Computed values

Within transition-state theory on r2SCAN+rVV10, the reaction [C3H3N2]* + Ru(tmm)(CO)3 → [C3H3N2]Ru(tmm)(CO)2* + CO (Ru(tmm)(CO)3 = tricarbonyl(trimethylenemethane)ruthenium) at a full inhibitor layer of imidazole (bound by imidazole → C3H3N2* + ½ H2; 4.4 per nm²) on bare Ru(0001) (1.57 nm² cell, gas at 10 Pa) (remark: not checked against measurements; a spectator ligand has slipped on or left its metal; an unconfirmed saddle; the separated products may be too high; the top may be a constrained point on the way into the layer; with estimated vibrations) is found to have a log10 of the net rate per site in s⁻¹ at 150 °C, ignoring competing reactions of -11.7, a log10 of the net rate per site in s⁻¹ at 250 °C, ignoring competing reactions of -9.7 and a log10 of the net rate per site in s⁻¹ at 350 °C, ignoring competing reactions of -8.3.
Within transition-state theory on rev-vdW-DF2//r2SCAN+rVV10, the reaction Ru(EtCp)2 → C14H17Ru* + H* (by C-H scission; Ru(EtCp)2 = bis(ethylcyclopentadienyl)ruthenium) at a full inhibitor layer of butylsilane (bound by SiH3(nBu) → SiC4H11* + ½ H2; 6.1 per nm²), less one molecule per cell, on clean Cu(111) (1.48 nm² cell, gas at 10 Pa) (remark: not checked against measurements; a product has no bond to the surface, and might desorb; an unconfirmed saddle; with estimated vibrations) is found to have a log10 of the rate constant of the reverse reaction in s⁻¹ at 250 °C of 4.6.
Within transition-state theory on rev-vdW-DF2//r2SCAN+rVV10, H2 adsorbed on amorphous SiO2 with 4.1 OH per nm², carrying the product of O-H* + Mo(MeCp)(CO)2(NO) → O-Mo(CO)2(NO)* + MeCpH (1.45 nm² cell, gas at 10 Pa) (remark: not checked against measurements; one patch of a glass that a learned potential made; the slab has a lower form) is found to have a log10 θ_mol,eq (fractional, non-reactive) at 250 °C of -8.3.
Within transition-state theory on r2SCAN+rVV10, the reaction [C6H5O3P]H* + HfCl4 → [C6H5O3P]HfCl3* + HCl at a full inhibitor layer of phenylphosphonic acid (bound by PhPO3H2 → PC6H6O3* + ½ H2; 2.0 per nm²) on clean W(110) (1.48 nm² cell, gas at 10 Pa) (remark: not checked against measurements; with estimated vibrations) is found to have an Ea(from adsorbed state, 250 °C) in the Arrhenius rate law of 0.73 eV, a log10(A / s⁻¹) for the reaction from the adsorbed state at 250 °C of 13.1, a decadic logarithm of the rate coefficient in s⁻¹ for reaction out of the adsorbed state at 250 °C of 6.1, a log10 of the rate constant of the reverse reaction in s⁻¹ at 250 °C of 11.9, an Arrhenius desorption energy E_des of the gaseous product, T = 250 °C of 0.44 eV and a log10(ν_des / s⁻¹) of the gaseous product at 250 °C of 16.3.
Within transition-state theory on r2SCAN+rVV10, the reaction [C6H6O3P]* + Ru(tmm)(CO)3 → [C6H6O3P]Ru(tmm)(CO)2* + CO (Ru(tmm)(CO)3 = tricarbonyl(trimethylenemethane)ruthenium) at a full inhibitor layer of phenylphosphonic acid (bound by PhPO3H2 → PC6H6O3* + ½ H2; 4.5 per nm²), less one molecule per cell, on bare TiN(100) (1.78 nm² cell, gas at 10 Pa) (remark: not checked against measurements; a higher saddle may lie on the way; with estimated vibrations) is found to have a log10 of the net rate per site in s⁻¹ at 150 °C, ignoring competing reactions of -30.1, a log10 of the net rate per site in s⁻¹ at 250 °C, ignoring competing reactions of -24.8 and a log10 of the net rate per site in s⁻¹ at 350 °C, ignoring competing reactions of -21.2.
The reaction MoO2Cl2 → MoO2Cl2* (between the inhibitors) at a full inhibitor layer of octylphosphonic acid (bound by OctPO3H2 → PC8H18O3* + ½ H2; 5.9 per nm²), less one molecule per cell, on bare Mo(110) (1.54 nm² cell) was studied in optB88-vdW//r2SCAN+rVV10 (remark: not checked against measurements; the reference layer relaxed to a lower form; the top may be a constrained point on the way into the layer), where its ΔE‡ relative to the separated reactants equals 0.46 eV and its activation energy from the adsorbed state equals 1.44 eV.
The reaction N-H* + HfCl4 → N-HfCl3* + HCl at a full inhibitor layer of octylphosphonic acid (bound by OctPO3H2 + NH2* → PC8H18O3* + NH3; 4.3 per nm²), less one molecule per cell, on amorphous Si3N4 with 4.3 NH2 and 4.3 NH per nm² (1.16 nm² cell, gas at 10 Pa) was studied in transition-state theory on rev-vdW-DF2//r2SCAN+rVV10 (remark: not checked against measurements; its edge-sharing tetrahedra may be unusually reactive; one patch of a glass that a learned potential made; the reference layer relaxed to a lower form; the slab has a lower form; with estimated vibrations), where its decadic logarithm of the rate coefficient in s⁻¹ for reaction out of the adsorbed state at 250 °C equals -4.7.
Within r2SCAN+rVV10, H2 adsorbed on amorphous WO3 with 4.1 OH per nm² (a model of tungsten's native oxide), carrying the product of O-H* + Ru(tmm)(CO)3 → O-Ru(CO)3(tmm·H)* (1.46 nm² cell) (remark: one patch of a glass that a learned potential made) is found to have a closest-contact distance r_min from adsorbate H to surface H of 2.29 Å and a sum of the Bader net atomic charges over the adsorbed molecule of 0.01 e.